formula, space group, method, formation energy [eV/atom]
MgAu2GeS4, I-42m, r²SCAN, -0.5